Simulation summary

cubic Ba2LaRuO6 (space group Fm-3m) by DFT (PBEsol) (remark: not the ground state) => formation enthalpy -2.45 eV/atom
monoclinic Sr2BiSbO4BrCl (space group Pm) by HSE06 hybrid DFT => formation enthalpy -2.08 eV/atom
RuWO5 (space group Amm2), P substituting for O (next to 2 Ru and 1 W), 1 in 20 by r2SCAN-L => DOS within ~0.4 eV of EF 0.253 states/eV per atom
SrRh6SiAs3 (space group P-6m2), neutral As interstitial, 33-atom cell by OFR2 => DOS within ~0.4 eV of EF 0.455 states/eV per atom
RbCrSe2 (space group R-3m), (11-20) surface, 3.8 Å film by r2SCAN meta-GGA => E_surf 0.31 J m-2
monoclinic VSn2S4Se2 (space group C2/m) by BEEF-vdW => magnetization M 0.11 μB per atom
monoclinic Rh3Co5 (space group P2/m) by DFT (PBEsol) => formation enthalpy 0.09 eV/atom
tetragonal silver aluminium diselenide (AgAlSe2) (space group P4_2/m), Si replacing Al, 1 in every 8 substituted by DFT (PBEsol) => energy of substitution 2.39 eV
monoclinic Ta6WC7 (space group C2/m), (100) face, 9.8 Å thick film by HSE06 hybrid DFT => DOS within ~0.2 eV of EF 0.296 states/eV per atom
IrRhAl4, film, in (010) orientation,, film thickness ~7 Å, plane indexed on the ordered lattice by DFT-LDA => work function 4.46 eV
tetragonal Mg2NiIn8 (space group P4/mmm) by r2SCAN meta-GGA => lattice constant a 4.528 Å, lattice parameter c 12.23 Å
Au5Zn2Al2 (space group C2/m), (010) surface, 8.7 Å film by DFT (PBEsol) => E_surf 0.93 J m-2